Formula	Symmetry	Theory	Result
Ni3PdO	No. 221	r2SCAN	V/N 11.1 Å^3/atom
Ru2Rh	No. 12	r2SCAN	Fermi-level density of states 0.93 per eV per atom